First-principles data

With r2SCAN-D4/SMD//B3LYP-D4, we obtain for the aqueous cleavage of the Si-Ge bond of SiH(SiH3)2-GeH3 (a cluster model of SiGe) by F⁻ (3 further explicit waters, etchant at 1 mol/L, associative path) (remark: this method missed its lab check) a reactant-complex free energy at 25 °C, referenced to the free reactants of 32.8 kJ/mol, a ΔG‡(TS1) vs. separated reactants (Si–F formation, 25 °C) of 55.6 kJ/mol, a Gibbs free energy at 25 °C of adduct intermediate Int1 referenced to the infinitely separated reactants of 50.7 kJ/mol, a ΔG(separated reactants → Int2) at 25 °C, with the bond cleaved and a new substituent on the central atom of 82.4 kJ/mol, a free energy of the third transition state (Si–O bond forming, hydrogen transfer) with respect to the isolated reactants at 25 °C of 89.3 kJ/mol and a relative free energy of the product complex (PC) at 25 °C, with the sum of the isolated reactants set to zero of 8.5 kJ/mol. Calculations on the reaction of the OH⁻ anion with Si(OSiH$_{3}$)$_{2}$F–OSiH$_{3}$ (model compound for SiO$_{2}$) that cleaves the Si–O linkage in water (3 further explicit waters, etchant at 1 mol/L, associative path) with LC-ωPBE-D3(BJ)/SMD//B3LYP-D4 (remark: this method missed its lab check) yield a reactant-complex free energy at 25 °C, referenced to the free reactants of 36.9 kJ/mol, a Gibbs free energy of the intermediate (adduct) relative to the separated reactants at 25 °C of -22.6 kJ/mol, a G(TS2) − G(separated reactants) for the Si–O bond-breaking step at 25 °C of 28.0 kJ/mol and a relative free energy of the product complex (PC) at 25 °C, with the sum of the isolated reactants set to zero of -16.9 kJ/mol. With PBE0-D3(BJ)/SMD//B3LYP-D4, we obtain for Si–Si backbond rupture by OH⁻ in an aqueous medium at a Si(111) site modeled as a Si(OH)-Si corner of a Si10 cage with H termination (3 further explicit waters, etchant at 1 mol/L, direct path with no adduct) (remark: this method missed its lab check) a reactant-complex free energy at 25 °C, referenced to the free reactants of -20.9 kJ/mol, a Gibbs energy change ΔG at 25 °C on going from the separate reactants to the first transition state (in which Si–O forms, Si–Si breaks and H is transferred) of 67.3 kJ/mol, a relative Gibbs energy ΔG of the intermediate (bond cleaved, incoming group bound to the central atom, 25 °C, separated reactants as zero) of 12.2 kJ/mol, a ΔG of TS2 vs. separated reactants (H transfer, 25 °C) of 17.6 kJ/mol and a relative free energy of the product complex (PC) at 25 °C, with the sum of the isolated reactants set to zero of -58.9 kJ/mol. Calculations on the aqueous cleavage of the Si-N bond of Si(NH2)3-NHSiF3 (a cluster model of silicon nitride) by HF with H3O⁺ (3 further explicit waters, etchant at 1 mol/L, its parts already together, associative path) with LC-ωPBE-D3(BJ)/SMD//B3LYP-D4 (remark: this method missed its lab check) yield a reactant-complex free energy at 25 °C, referenced to the free reactants of -22.5 kJ/mol, a Gibbs free energy of the first transition state (Si-O bond formation and H transfer) relative to the separated reactants at 25 °C of -4.5 kJ/mol, a Gibbs free energy at 25 °C of adduct intermediate Int1 referenced to the infinitely separated reactants of -42.0 kJ/mol, a Gibbs free energy of the second intermediate (adduct) relative to the separated reactants at 25 °C of -86.6 kJ/mol, a free energy of the third activated complex (H transfer) relative to the sum of the individual reactant free energies at 25 °C of -80.4 kJ/mol and a free energy of adduct intermediate IM3 with respect to the isolated reactants at 25 °C of -84.4 kJ/mol. With ωB97M-V/C-PCM//B3LYP-D4, we obtain for the reaction of the HF$_{2}$⁻ anion with In(OH)$_{2}$(H$_{2}$O)–OIn(OH)$_{2}$(H$_{2}$O) (model compound for In$_{2}$O$_{3}$) that cleaves the In–O linkage in water (3 further explicit waters, etchant at 1 mol/L, a path on which the metal first binds the new group) (remark: this method missed its lab check; includes the metal's uptake of water; the metal may hold too few waters; forms with a further bridge, which can be much lower, were left out) a reactant-complex free energy at 25 °C, referenced to the free reactants of -32.7 kJ/mol, a ΔG‡(TS1) vs. separated reactants (In–F formation, 25 °C) of -31.1 kJ/mol, a ΔG of the first intermediate (bond unbroken, new non-aqua ligand on the metal) vs. separated reactants at 25 °C of -86.9 kJ/mol, a ΔG(separated reactants → transition state 2) for forming the In–F bond at 25 °C of -67.2 kJ/mol, a relative free energy of the bond-intact second intermediate bearing a new non-aqua ligand on the metal (25 °C, sum of isolated reactants set to zero) of -120.9 kJ/mol and a ΔG(TS3, In–O cleavage) vs. separated reactants at 25 °C of -82.0 kJ/mol. With r2SCAN-D4/SMD//B3LYP-D4, we obtain for the aqueous cleavage of the Ga-N bond of [Ga(OH)3-NH2]⁻ (a cluster model of GaN in an alkali) by HCl (3 further explicit waters, etchant at 1 mol/L, its parts already together, a path on which the metal first binds the new group) (remark: this method missed its lab check; includes the metal's uptake of water; the metal may hold too few waters) a reactant-complex free energy at 25 °C, referenced to the free reactants of -104.1 kJ/mol, a ΔG‡(TS1) vs. separated reactants (Ga–Cl formation, 25 °C) of -97.6 kJ/mol, a ΔG(separated reactants → intermediate) at 25 °C, with the bond still intact and a new ligand other than water on the metal of -103.9 kJ/mol, a G(TS2) − G(separated reactants) for the Ga–N bond-breaking step at 25 °C of -72.9 kJ/mol and a relative free energy of the product complex (PC) at 25 °C, with the sum of the isolated reactants set to zero of -90.5 kJ/mol. Calculations on the oxidative attack of H$_{2}$O$_{2}$ on the Ge–Ge bond of the SiGe model cluster Ge(SiH$_{3}$)$_{2}$(OH)-GeH$_{3}$ in aqueous solution (3 further explicit waters, etchant at 1 mol/L, one-step oxidation) with PBE0-D3(BJ)/SMD//B3LYP-D4 (remark: this method missed its lab check) yield a reactant-complex free energy at 25 °C, referenced to the free reactants of 16.6 kJ/mol, a Gibbs energy of the transition state relative to the separated reactants (2 Ge-O bonds form, Ge-Ge breaks, O-O breaks and 2 H transfers, 25 °C) of 137.1 kJ/mol and a relative free energy of the product complex (PC) at 25 °C, with the sum of the isolated reactants set to zero of -334.1 kJ/mol. Calculations on the aqueous cleavage of the Si-O bond of Si(CH2SiH3)(OH)2-OSiH3 (a cluster model of a low-k film or a silane's monolayer) by HF with H3O⁺ (3 further explicit waters, etchant at 1 mol/L, its parts already together, associative path) with PBE0-D3(BJ)/SMD//B3LYP-D4 (remark: this method missed its lab check) yield a reactant-complex free energy at 25 °C, referenced to the free reactants of 12.7 kJ/mol, a free energy of activation from the separated reactants to the first transition state at 25 °C (Si–F bond formation with 3 hydrogen transfers) of 78.0 kJ/mol, a Gibbs free energy at 25 °C of adduct intermediate Int1 referenced to the infinitely separated reactants of 36.7 kJ/mol, a Gibbs free energy of the second intermediate (adduct) relative to the separated reactants at 25 °C of 29.5 kJ/mol, a free energy of the third activated complex (H transfer) relative to the sum of the individual reactant free energies at 25 °C of 51.3 kJ/mol and a free energy of adduct intermediate IM3 with respect to the isolated reactants at 25 °C of 48.5 kJ/mol. Calculations on the acid hydrolysis of the Si-O bond in SiF$_{3}$-OH by aqueous H$_{3}$O⁺ (3 further explicit waters, etchant at 1 mol/L, associative path) with r2SCAN-D4/SMD//B3LYP-D4 (remark: this method missed its lab check; probably too high, as the hydronium must stay beside the bond) yield a reactant-complex free energy at 25 °C, referenced to the free reactants of 26.3 kJ/mol, a ΔG‡(TS1) vs. separated reactants (Si–O formation, 25 °C) of 48.9 kJ/mol, a Gibbs free energy at 25 °C of adduct intermediate Int1 referenced to the infinitely separated reactants of 43.6 kJ/mol, a ΔG(TS2, 2 H transfers) vs. separated reactants at 25 °C of 60.7 kJ/mol, a Gibbs free energy of the second intermediate (adduct) relative to the separated reactants at 25 °C of 43.0 kJ/mol and a ΔG(TS3, Si–O cleavage) vs. separated reactants at 25 °C of 50.2 kJ/mol. With r2SCAN-D4/SMD//B3LYP-D4, we obtain for the aqueous cleavage of the Si-N bond of Si(NH2)2F-NHSiH3 (a cluster model of silicon nitride) by OH⁻ (2 further explicit waters, etchant at 1 mol/L, associative path) (remark: this method missed its lab check) a reactant-complex free energy at 25 °C, referenced to the free reactants of 22.9 kJ/mol, a Gibbs free energy of the first transition state (Si-O bond formation and H transfer) relative to the separated reactants at 25 °C of 46.5 kJ/mol, a Gibbs free energy at 25 °C of adduct intermediate Int1 referenced to the infinitely separated reactants of -15.0 kJ/mol, a ΔG of TS2 vs. separated reactants (H transfer, 25 °C) of 15.4 kJ/mol, a Gibbs free energy of the second intermediate (adduct) relative to the separated reactants at 25 °C of 15.1 kJ/mol and a ΔG(TS3, Si–N cleavage + H transfer) vs. separated reactants at 25 °C of 17.8 kJ/mol. Calculations on Si–O bond cleavage in Si(OH)$_{2}$F-OSiH$_{3}$ (a cluster model of SiO$_{2}$) by H$_{2}$O$_{2}$ in aqueous solution with the reagent's O–O bond left intact (3 further explicit waters, etchant at 1 mol/L, associative path) with r2SCAN-D4/SMD//B3LYP-D4 (remark: this method missed its lab check) yield a reactant-complex free energy at 25 °C, referenced to the free reactants of 10.3 kJ/mol, a Gibbs free energy at 25 °C of adduct intermediate Int1 referenced to the infinitely separated reactants of 44.6 kJ/mol, a ΔG of TS2 vs. separated reactants (H transfer, 25 °C) of 63.2 kJ/mol, a Gibbs free energy of the second intermediate (adduct) relative to the separated reactants at 25 °C of 64.8 kJ/mol, a ΔG(TS3, Si–O cleavage) vs. separated reactants at 25 °C of 70.4 kJ/mol and a relative free energy of the product complex (PC) at 25 °C, with the sum of the isolated reactants set to zero of 37.9 kJ/mol. Calculations on the reaction of the OH⁻ anion with SiH$_{3}$–SnH$_{3}$ (model compound for SiGeSn) that cleaves the Si–Sn linkage in water (3 further explicit waters, etchant at 1 mol/L, associative path) with DLPNO-CCSD(T)/CBS//B3LYP-D4 plus ωB97M-V/SMD solvation (remark: this method missed its lab check) yield a reactant-complex free energy at 25 °C, referenced to the free reactants of 33.7 kJ/mol, a ΔG‡(TS1) vs. separated reactants (Si–O formation, 25 °C) of 57.9 kJ/mol, a Gibbs free energy at 25 °C of adduct intermediate Int1 referenced to the infinitely separated reactants of 42.8 kJ/mol, a G(TS2) − G(separated reactants) for the Si–Sn bond-breaking step at 25 °C of 46.3 kJ/mol, a ΔG(separated reactants → Int2) at 25 °C, with the bond cleaved and a new substituent on the central atom of -22.7 kJ/mol and a free energy of the third activated complex (H transfer) relative to the sum of the individual reactant free energies at 25 °C of 10.7 kJ/mol.